First-principles data

F-43m SiGe host with aluminum incorporated at 3.7% of the silicon lattice positions (8.7×10²⁰ cm⁻³), ordered alloy supercell, periodic charge-neutral doping, pristine r2SCAN lattice constants, SOC not included | LAK on r2SCAN geometries (remark: not checked against measurements) | EV − EF (undoped host with the same number of holes in jellium) 0.320 eV
diamond-structure Ge (Fd-3m) in which Al replaces 0.463% of the atoms (N_Al = 2.0×10²⁰ cm⁻³), periodic charge-neutral doping, pristine r2SCAN lattice constants, SOC not included, using the L-valley conduction band edge | TASK on r2SCAN geometries (remark: not checked against measurements) | EV − EF (undoped host with the same number of holes in jellium) 0.169 eV
GaAs (F-43m) with Ge on 3.12% of the As sites (6.9×10²⁰ cm⁻³), periodic array of neutral dopants, at the undoped r2SCAN lattice, no spin-orbit coupling | TASK on r2SCAN geometries (remark: not checked against measurements) | EF depth below EV (undoped host in the RBA, same hole density p) 0.236 eV | rigid-band density of states at the Fermi level of the undoped host at the same hole concentration 4.6e+21 per eV per cm³
InAs (F-43m) with Mg on 6.25% of the In sites (1.1×10²¹ cm⁻³), periodic array of neutral dopants, at the undoped r2SCAN+rVV10 lattice, no spin-orbit coupling | r²SCAN (remark: not checked against measurements) | EF depth below EV (undoped host in the RBA, same hole density p) 0.282 eV | rigid-band density of states at the Fermi level of the undoped host at the same hole concentration 6.3e+21 per eV per cm³
GaN:Zn (P6_3mc, N_Zn = 6.1×10²⁰ cm⁻³, substitutional on 1.39% of the Ga sublattice), periodically repeated neutral dopants, lattice constants fixed at the undoped r2SCAN values, no SOC | TASK on r2SCAN geometries (remark: not checked against measurements) | height of the valence-band maximum (VBM) above the Fermi energy 0.075 eV | energy difference between the conduction band edge and the Fermi level (Ec − EF) 2.988 eV
GaN (P63mc) with Zn on 2.08% of the Ga sites (9.2×10²⁰ cm⁻³), periodic array of neutral dopants, at the undoped r2SCAN lattice, no spin-orbit coupling | HSE06 on r2SCAN geometries (remark: not checked against measurements) | EV − EF (undoped host with the same number of holes in jellium) 0.148 eV
hexagonal 2H-MoSe2 (P63/mmc) with Se sites 1.56% occupied by P (5.0×10²⁰ dopants/cm³), neutral dopants periodically arranged in the layered bulk, cell fixed to the undoped r2SCAN+rVV10 one, spin-orbit interaction omitted | TASK on r2SCAN+rVV10 geometries (remark: not checked against measurements; the sampled k-points may miss some valleys) | EV − EF (undoped host with the same number of holes in jellium) 0.253 eV
4H-SiC (P63mc) with In on 2.08% of the Si sites (1.0×10²¹ cm⁻³), periodic array of neutral dopants, site beside 4 C (hexagonal), at the undoped r2SCAN lattice, site symmetry 3m, no spin-orbit coupling | TASK on r2SCAN geometries (remark: not checked against measurements; another form is close in energy, and other methods may prefer it) | EV − EF (undoped host with the same number of holes in jellium) 0.167 eV